Calculated properties

| formula | space group | system | method | remark | highest-frequency Γ mode without LO–TO splitting [1/cm] | lab value |
|---|---|---|---|---|---|---|
| HfZr2N3 | Immm | - | PET-OMat-S (machine-learned potential) | without LO-TO splitting | 486 | - |
| Ge | - | - | GFN1-xTB (tight binding) | without LO-TO splitting | 228 | highest zone-centre phonon 301 cm⁻¹ (diamond type, Raman scattering) |
| Al3As2Sb | P3m1 | +0.5% biaxial strain in the (10-10) plane | r2SCAN | without LO-TO splitting | 370 | - |
| 1T-SnSe2 | P-3m1 | -1.5% uniaxial strain along [1-100] | PET-OMat-S+D3(BJ) (machine-learned potential) | without LO-TO splitting | 249 | - |
| γ-AlH3 | - | +1% strain applied along the [100] axis | PBEsol | without LO-TO splitting | 1993 | - |
| GaAl | R-3m | -2% biaxial strain in the (0001) plane | PBEsol | doubtful: the k-mesh, or the interpolation on it, may be too coarse; without LO-TO splitting | 233 | - |
| hcp Hf | P63/mmc | (10-10) in-plane biaxial strain of +1.5%, no out-of-plane cell relaxation | PBE | without LO-TO splitting | 92 | - |
| Ti3Ir3GeSi2 | P-62m | - | PET-OMat-S (machine-learned potential) | without LO-TO splitting | 425 | - |